Relaxed structures from a DFT study of Fe on Ge's site at the Lomer edge dislocation in Ge (Fd-3m)

They can include metastable forms and reference structures, such as a clean host or a free molecule. Learned potentials proposed many of the starting structures, and made any amorphous part.

The defect in the dipole's cell (FeGe559, charge -1, net moment 3.3 μB), relaxed in r2SCAN:
560
Lattice="19.962 -20.1924 -2.0262 19.9653 20.1924 1.9898 0 0 16.0607" pbc="T T T"
Ge 30.61 -4.741 -0.184
Ge 27.791 -0.562 -0.072
Ge 33.435 -0.561 -0.075
Ge 20.05 -18.035 -0.019
Ge 22.153 -16.59 -0.021
Ge 18.176 -16.542 -0.015
Ge 20.497 -12.268 -0.02
Ge 24.505 -12.269 -0.024
Ge 16.593 -12.21 -0.016
Ge 12.659 -12.088 -0.013
Ge 10.644 -10.767 -0.009
Ge 14.666 -10.766 -0.014
Ge 18.565 -10.791 -0.018
Ge 22.504 -10.815 -0.024
Ge 26.568 -10.843 -0.027
Ge 8.641 -6.776 -0.007
Ge 12.639 -6.775 -0.012
Ge 16.519 -6.608 -0.016
Ge 20.4 -6.485 -0.022
Ge 24.442 -6.437 -0.028
Ge 28.591 -6.293 -0.024
Ge 32.629 -6.296 -0.023
Ge 10.64 -5.479 -0.009
Ge 6.776 -5.269 -0.006
Ge 14.507 -5.268 -0.012
Ge 18.357 -5.055 -0.019
Ge 22.342 -5.027 -0.025
Ge 26.417 -4.946 -0.045
Ge 34.801 -4.948 -0.05
Ge 9.393 -1.314 -0.009
Ge 11.886 -1.314 -0.008
Ge 5.635 -0.823 -0.003
Ge 15.645 -0.821 -0.016
Ge 1.605 -0.744 -0.001
Ge 19.68 -0.743 -0.019
Ge 23.726 -0.685 -0.026
Ge 37.494 -0.685 -0.039
Ge 30.613 -3.265 1.906
Ge 32.97 -1.956 1.948
Ge 19.678 -19.443 1.988
Ge 22.337 -15.157 1.987
Ge 18.363 -15.128 1.991
Ge 20.399 -13.694 1.989
Ge 24.425 -13.736 1.984
Ge 16.521 -13.582 1.992
Ge 10.641 -9.429 1.998
Ge 14.663 -9.426 1.993
Ge 18.566 -9.396 1.99
Ge 22.509 -9.361 1.983
Ge 26.575 -9.342 1.983
Ge 30.608 -9.328 1.979
Ge 8.627 -8.107 2.001
Ge 12.657 -8.106 1.996
Ge 16.592 -7.98 1.992
Ge 20.495 -7.914 1.986
Ge 24.508 -7.91 1.978
Ge 28.578 -7.822 1.969
Ge 10.64 -4.177 1.998
Ge 6.864 -3.906 2.001
Ge 14.416 -3.906 1.996
Ge 18.17 -3.637 1.987
Ge 22.161 -3.592 1.981
Ge 26.285 -3.487 1.968
Ge 34.936 -3.49 1.964
Ge 8.867 -2.603 1.999
Ge 12.413 -2.603 1.999
Ge 5.186 -2.221 2.004
Ge 16.095 -2.219 1.992
Ge 20.052 -2.152 1.989
Ge 24.082 -2.107 1.981
Ge 37.137 -2.107 1.967
Ge 28.253 -1.955 1.953
Ge 8.273 1.971 2.002
Ge 13.009 1.971 1.996
Ge 4.106 2.113 2.006
Ge 17.179 2.112 1.992
Ge 21.202 2.156 1.987
Ge 25.146 2.225 1.985
Ge 36.076 2.228 1.975
Ge 28.841 2.595 1.965
Ge 32.383 2.595 1.968
Ge 10.64 3.243 1.998
Ge 6.302 3.497 2.002
Ge 14.981 3.496 1.996
Ge 19.098 3.599 1.993
Ge 23.08 3.647 1.993
Ge 26.838 3.902 1.981
Ge 34.386 3.903 1.976
Ge 30.612 4.172 1.976
Ge 8.622 7.833 1.999
Ge 12.667 7.832 1.997
Ge 16.747 7.92 1.995
Ge 20.755 7.921 1.991
Ge 24.659 7.979 1.985
Ge 28.593 8.103 1.982
Ge 10.644 9.344 1.995
Ge 14.682 9.347 1.996
Ge 18.747 9.373 1.993
Ge 22.686 9.398 1.987
Ge 26.587 9.424 1.986
Ge 24.729 13.582 1.986
Ge 20.851 13.703 1.991
Ge 16.813 13.752 1.992
Ge 22.892 15.134 1.988
Ge 18.912 15.162 1.989
Ge 20.046 -18.037 3.997
Ge 22.15 -16.592 3.993
Ge 18.17 -16.548 3.996
Ge 20.498 -12.266 3.995
Ge 24.504 -12.27 3.992
Ge 16.592 -12.21 4
Ge 12.658 -12.089 4.002
Ge 10.644 -10.766 4.006
Ge 14.665 -10.767 4.001
Ge 18.565 -10.791 3.998
Ge 22.505 -10.814 3.992
Ge 26.568 -10.844 3.99
Ge 8.641 -6.775 4.008
Ge 12.639 -6.774 4.003
Ge 16.52 -6.608 3.999
Ge 20.401 -6.486 3.993
Ge 24.438 -6.443 3.987
Ge 28.566 -6.303 3.979
Ge 32.654 -6.305 3.977
Ge 10.64 -5.479 4.006
Ge 6.775 -5.269 4.009
Ge 14.507 -5.268 4.003
Ge 18.359 -5.055 3.996
Ge 22.343 -5.027 3.991
Ge 26.409 -4.945 3.982
Ge 34.809 -4.948 3.976
Ge 30.61 -4.758 3.959
Ge 9.393 -1.314 4.006
Ge 11.886 -1.314 4.007
Ge 5.632 -0.823 4.012
Ge 15.647 -0.822 3.999
Ge 1.6 -0.746 4.013
Ge 19.685 -0.745 3.996
Ge 23.732 -0.691 3.989
Ge 37.487 -0.692 3.976
Ge 27.838 -0.559 3.975
Ge 33.386 -0.559 3.971
Ge 7.861 0.554 4.01
Ge 13.419 0.554 4.003
Ge 3.757 0.694 4.013
Ge 17.527 0.694 4
Ge 21.575 0.748 3.996
Ge 25.611 0.827 3.991
Ge 35.613 0.828 3.979
Ge 29.365 1.316 3.981
Ge 31.859 1.315 3.983
Ge 10.643 4.779 4.006
Ge 6.437 4.96 4.009
Ge 14.85 4.958 4.004
Ge 18.913 5.033 4
Ge 22.89 5.061 3.998
Ge 26.745 5.265 3.987
Ge 34.475 5.266 3.982
Ge 30.611 5.474 3.984
Ge 8.592 6.313 4.006
Ge 12.693 6.312 4.004
Ge 16.823 6.453 4.003
Ge 20.853 6.495 4.001
Ge 24.733 6.608 3.993
Ge 28.614 6.771 3.99
Ge 32.609 6.773 3.985
Ge 14.68 10.848 4.007
Ge 18.744 10.827 4
Ge 22.685 10.794 3.995
Ge 26.585 10.765 3.993
Ge 24.659 12.21 3.994
Ge 16.745 12.279 3.998
Ge 20.757 12.274 3.997
Ge 12.676 12.367 3.994
Ge 19.092 16.598 3.997
Ge 23.077 16.552 3.996
Ge 21.2 18.039 3.995
Ge 19.677 -19.444 6.005
Ge 22.336 -15.158 6.001
Ge 18.362 -15.129 6.003
Ge 20.398 -13.694 6.001
Ge 24.423 -13.739 5.998
Ge 16.521 -13.582 6.007
Ge 10.641 -9.429 6.013
Ge 14.664 -9.425 6.008
Ge 18.567 -9.395 6.005
Ge 22.509 -9.362 5.999
Ge 26.577 -9.337 5.996
Ge 30.608 -9.328 5.995
Ge 8.626 -8.107 6.017
Ge 12.657 -8.106 6.011
Ge 16.592 -7.98 6.007
Ge 20.495 -7.914 6.002
Ge 24.508 -7.91 5.998
Ge 28.586 -7.813 5.995
Ge 10.64 -4.177 6.014
Ge 6.863 -3.906 6.016
Ge 14.417 -3.906 6.011
Ge 18.171 -3.637 6.003
Ge 22.162 -3.594 5.999
Ge 26.281 -3.49 5.996
Ge 34.94 -3.493 5.992
Ge 30.612 -3.245 5.992
Ge 8.866 -2.603 6.014
Ge 12.413 -2.603 6.015
Ge 5.185 -2.221 6.02
Ge 16.096 -2.219 6.008
Ge 20.053 -2.152 6.005
Ge 24.081 -2.105 6.001
Ge 37.138 -2.107 5.987
Ge 28.249 -1.96 5.997
Ge 32.972 -1.961 5.992
Ge 8.272 1.971 6.017
Ge 13.01 1.97 6.011
Ge 4.104 2.112 6.021
Ge 17.18 2.111 6.007
Ge 21.205 2.154 6.003
Ge 25.158 2.219 6
Ge 36.064 2.22 5.989
Ge 28.839 2.6 5.992
Ge 32.384 2.599 5.995
Ge 10.64 3.241 6.013
Ge 6.301 3.496 6.016
Ge 14.982 3.495 6.011
Ge 19.1 3.598 6.008
Ge 23.085 3.641 6.005
Ge 26.838 3.906 5.997
Ge 34.386 3.907 5.992
Ge 30.612 4.175 5.995
Ge 8.621 7.831 6.015
Ge 12.668 7.83 6.013
Ge 16.747 7.919 6.012
Ge 20.754 7.923 6.006
Ge 24.66 7.979 6.001
Ge 28.593 8.102 5.997
Ge 10.644 9.342 6.011
Ge 14.682 9.346 6.012
Ge 18.746 9.374 6.008
Ge 22.687 9.398 6.003
Ge 26.588 9.423 6.001
Ge 24.728 13.582 6.001
Ge 16.818 13.745 6.008
Ge 20.85 13.702 6.006
Ge 22.891 15.134 6.003
Ge 18.91 15.163 6.004
Ge 20.048 -18.036 8.013
Ge 22.151 -16.592 8.009
Ge 18.175 -16.543 8.008
Ge 20.497 -12.268 8.01
Ge 24.503 -12.271 8.004
Ge 16.593 -12.21 8.015
Ge 12.659 -12.088 8.018
Ge 10.644 -10.767 8.021
Ge 14.666 -10.767 8.016
Ge 18.565 -10.791 8.013
Ge 22.504 -10.815 8.007
Ge 26.568 -10.845 8.002
Ge 8.641 -6.775 8.024
Ge 12.639 -6.774 8.018
Ge 16.52 -6.608 8.015
Ge 20.401 -6.486 8.009
Ge 24.438 -6.444 8.007
Ge 28.566 -6.303 8.011
Ge 32.653 -6.304 8.01
Ge 10.64 -5.479 8.022
Ge 6.775 -5.269 8.024
Ge 14.507 -5.268 8.019
Ge 18.359 -5.055 8.012
Ge 22.343 -5.027 8.01
Ge 26.409 -4.946 8.011
Ge 34.808 -4.948 8.006
Ge 30.609 -4.757 8.026
Ge 9.393 -1.314 8.022
Ge 11.886 -1.314 8.022
Ge 5.632 -0.824 8.027
Ge 15.647 -0.822 8.015
Ge 1.6 -0.746 8.03
Ge 19.685 -0.745 8.012
Ge 23.732 -0.691 8.011
Ge 37.487 -0.692 7.998
Ge 27.838 -0.559 8.018
Ge 33.385 -0.559 8.012
Ge 7.861 0.554 8.025
Ge 13.419 0.554 8.018
Ge 3.756 0.694 8.028
Ge 17.526 0.694 8.015
Ge 21.574 0.748 8.012
Ge 25.611 0.827 8.011
Ge 35.612 0.828 7.999
Ge 29.365 1.316 8.004
Ge 31.86 1.316 8.006
Ge 10.643 4.777 8.021
Ge 6.436 4.959 8.024
Ge 14.85 4.957 8.018
Ge 18.914 5.032 8.015
Ge 22.889 5.061 8.009
Ge 26.745 5.264 8.007
Ge 34.475 5.266 8.001
Ge 30.611 5.473 8.004
Ge 8.592 6.311 8.022
Ge 12.693 6.31 8.02
Ge 16.825 6.45 8.017
Ge 20.853 6.495 8.013
Ge 24.734 6.608 8.009
Ge 28.613 6.771 8.006
Ge 32.609 6.772 8
Ge 18.744 10.826 8.016
Ge 22.684 10.794 8.01
Ge 26.585 10.765 8.008
Ge 14.677 10.853 8.019
Ge 24.659 12.21 8.009
Ge 16.745 12.279 8.017
Ge 20.756 12.274 8.013
Ge 12.668 12.378 8.02
Ge 19.091 16.595 8.014
Ge 23.076 16.552 8.012
Ge 21.198 18.038 8.011
Ge 19.682 -19.444 10.02
Ge 22.337 -15.157 10.017
Ge 18.363 -15.129 10.02
Ge 20.398 -13.695 10.017
Ge 24.425 -13.736 10.013
Ge 16.521 -13.583 10.023
Ge 10.641 -9.429 10.028
Ge 14.663 -9.425 10.023
Ge 18.566 -9.396 10.02
Ge 22.508 -9.362 10.015
Ge 26.574 -9.343 10.008
Ge 30.607 -9.328 10.011
Ge 8.626 -8.108 10.032
Ge 12.657 -8.106 10.027
Ge 16.591 -7.98 10.023
Ge 20.494 -7.915 10.018
Ge 24.508 -7.911 10.017
Ge 28.576 -7.823 10.021
Ge 10.64 -4.177 10.029
Ge 6.864 -3.906 10.031
Ge 14.417 -3.906 10.026
Ge 18.17 -3.637 10.018
Ge 22.161 -3.592 10.017
Ge 26.285 -3.488 10.023
Ge 34.936 -3.49 10.02
Ge 8.867 -2.603 10.029
Ge 12.413 -2.603 10.03
Ge 5.186 -2.221 10.035
Ge 16.095 -2.219 10.023
Ge 20.052 -2.152 10.021
Ge 24.082 -2.106 10.022
Ge 37.137 -2.108 10.008
Ge 28.251 -1.955 10.041
Ge 32.97 -1.956 10.037
Ge 8.273 1.971 10.032
Ge 13.009 1.971 10.025
Ge 4.105 2.112 10.036
Ge 17.179 2.112 10.022
Ge 21.202 2.155 10.019
Ge 25.146 2.226 10.014
Ge 36.075 2.227 10.003
Ge 28.84 2.595 10.02
Ge 32.383 2.595 10.023
Ge 10.64 3.241 10.029
Ge 6.301 3.497 10.031
Ge 14.981 3.495 10.026
Ge 19.098 3.599 10.023
Ge 23.079 3.646 10.016
Ge 26.838 3.901 10.014
Ge 34.385 3.903 10.008
Ge 30.612 4.171 10.013
Ge 8.621 7.831 10.029
Ge 12.667 7.83 10.027
Ge 16.747 7.919 10.023
Ge 20.755 7.921 10.021
Ge 24.659 7.979 10.016
Ge 28.593 8.103 10.013
Ge 10.644 9.342 10.03
Ge 14.682 9.345 10.025
Ge 18.746 9.373 10.024
Ge 22.686 9.398 10.018
Ge 26.587 9.423 10.016
Ge 24.728 13.582 10.016
Ge 16.817 13.745 10.027
Ge 20.85 13.702 10.022
Ge 22.89 15.134 10.019
Ge 18.91 15.163 10.024
Ge 30.613 -3.264 10.079
Ge 20.05 -18.034 12.027
Ge 22.153 -16.591 12.024
Ge 18.173 -16.545 12.027
Ge 20.497 -12.268 12.026
Ge 24.504 -12.269 12.021
Ge 16.593 -12.21 12.03
Ge 12.659 -12.088 12.033
Ge 10.644 -10.767 12.036
Ge 14.666 -10.766 12.031
Ge 18.565 -10.791 12.028
Ge 22.504 -10.815 12.022
Ge 26.568 -10.843 12.019
Ge 8.641 -6.776 12.039
Ge 12.639 -6.774 12.034
Ge 16.519 -6.608 12.03
Ge 20.4 -6.485 12.023
Ge 24.442 -6.438 12.022
Ge 28.589 -6.296 12.014
Ge 32.629 -6.296 12.013
Ge 10.64 -5.479 12.037
Ge 6.775 -5.269 12.04
Ge 14.506 -5.268 12.034
Ge 18.357 -5.055 12.027
Ge 22.342 -5.028 12.026
Ge 26.417 -4.945 12.038
Ge 34.8 -4.947 12.034
Ge 9.393 -1.314 12.037
Ge 11.886 -1.314 12.037
Ge 5.634 -0.823 12.043
Ge 15.645 -0.821 12.03
Ge 1.605 -0.744 12.044
Ge 19.68 -0.743 12.026
Ge 23.725 -0.684 12.026
Ge 37.494 -0.686 12.013
Ge 7.862 0.554 12.04
Ge 13.418 0.555 12.033
Ge 3.76 0.694 12.043
Ge 17.523 0.694 12.03
Ge 21.57 0.748 12.027
Ge 25.601 0.837 12.016
Ge 35.622 0.838 12.005
Ge 29.36 1.288 12.021
Ge 31.866 1.288 12.022
Ge 10.643 4.778 12.036
Ge 6.437 4.96 12.039
Ge 14.849 4.958 12.033
Ge 18.912 5.033 12.03
Ge 22.889 5.059 12.026
Ge 26.744 5.263 12.021
Ge 34.476 5.265 12.016
Ge 30.611 5.476 12.018
Ge 8.592 6.313 12.037
Ge 12.693 6.312 12.035
Ge 16.823 6.453 12.032
Ge 20.853 6.494 12.029
Ge 24.733 6.607 12.024
Ge 28.612 6.771 12.021
Ge 32.61 6.772 12.015
Ge 14.679 10.848 12.031
Ge 18.744 10.827 12.032
Ge 22.684 10.794 12.025
Ge 26.585 10.765 12.023
Ge 24.659 12.21 12.024
Ge 16.744 12.279 12.037
Ge 20.756 12.274 12.029
Ge 12.675 12.368 12.045
Ge 19.092 16.597 12.032
Ge 23.077 16.552 12.028
Ge 21.199 18.038 12.027
Ge 27.789 -0.561 12.065
Ge 33.433 -0.562 12.061
Ge 30.608 -4.745 12.165
Ge 19.683 -19.443 14.035
Ge 22.338 -15.156 14.032
Ge 18.363 -15.129 14.035
Ge 20.398 -13.695 14.033
Ge 24.425 -13.736 14.029
Ge 16.521 -13.583 14.037
Ge 10.641 -9.429 14.043
Ge 14.664 -9.425 14.038
Ge 18.566 -9.396 14.035
Ge 22.508 -9.361 14.029
Ge 26.577 -9.338 14.026
Ge 30.608 -9.321 14.025
Ge 8.626 -8.107 14.047
Ge 12.657 -8.106 14.042
Ge 16.592 -7.98 14.038
Ge 20.494 -7.914 14.032
Ge 24.507 -7.911 14.028
Ge 28.577 -7.814 14.027
Ge 10.64 -4.177 14.044
Ge 6.865 -3.906 14.047
Ge 14.415 -3.906 14.041
Ge 18.165 -3.636 14.033
Ge 22.149 -3.589 14.029
Ge 26.276 -3.446 14.026
Ge 34.944 -3.447 14.023
Fe 30.613 -3.099 14.019
Ge 8.867 -2.603 14.044
Ge 12.412 -2.603 14.045
Ge 16.092 -2.219 14.038
Ge 20.044 -2.152 14.035
Ge 24.068 -2.111 14.031
Ge 37.151 -2.112 14.018
Ge 28.292 -1.999 14.027
Ge 32.93 -1.997 14.024
Ge 8.274 1.972 14.047
Ge 13.009 1.971 14.041
Ge 17.178 2.113 14.037
Ge 21.202 2.156 14.033
Ge 25.147 2.222 14.03
Ge 36.074 2.225 14.019
Ge 28.844 2.594 14.023
Ge 32.38 2.594 14.026
Ge 10.64 3.242 14.044
Ge 6.302 3.497 14.047
Ge 14.981 3.495 14.041
Ge 19.097 3.599 14.038
Ge 23.082 3.644 14.035
Ge 26.84 3.898 14.028
Ge 34.384 3.9 14.022
Ge 30.612 4.173 14.025
Ge 8.621 7.833 14.044
Ge 12.667 7.832 14.042
Ge 16.746 7.92 14.04
Ge 20.755 7.921 14.036
Ge 24.658 7.979 14.031
Ge 28.592 8.103 14.027
Ge 10.644 9.344 14.047
Ge 14.681 9.348 14.042
Ge 18.746 9.373 14.039
Ge 22.686 9.398 14.033
Ge 26.587 9.424 14.031
Ge 24.728 13.582 14.031
Ge 20.851 13.703 14.037
Ge 16.813 13.752 14.043
Ge 22.892 15.134 14.035
Ge 18.911 15.162 14.04
Ge 5.189 -2.221 14.05
Ge 4.107 2.113 14.051
Ge 13.418 0.555 16.049
Ge 17.524 0.694 16.045
Ge 21.571 0.748 16.042
Ge 25.602 0.837 16.045
Ge 35.623 0.839 16.034
Ge 29.36 1.288 16.026
Ge 31.866 1.288 16.028
Ge 14.849 4.959 16.049
Ge 18.912 5.034 16.045
Ge 22.89 5.06 16.041
Ge 26.744 5.263 16.033
Ge 34.476 5.265 16.028
Ge 30.611 5.476 16.031
Ge 16.823 6.453 16.048
Ge 20.853 6.494 16.045
Ge 24.733 6.607 16.038
Ge 28.612 6.771 16.036
Ge 32.611 6.772 16.03
Ge 18.744 10.827 16.047
Ge 22.685 10.794 16.04
Ge 26.585 10.765 16.038
Ge 14.676 10.852 16.049
Ge 24.659 12.21 16.039
Ge 16.745 12.279 16.048
Ge 20.756 12.274 16.043
Ge 19.104 16.601 16.045
Ge 23.082 16.553 16.042
Ge 21.207 18.039 16.042
Ge 7.862 0.555 16.055
Ge 3.76 0.695 16.059
Ge 10.643 4.779 16.051
Ge 6.437 4.96 16.054
Ge 8.592 6.314 16.053
Ge 12.693 6.313 16.05
Ge 12.676 12.378 16.052
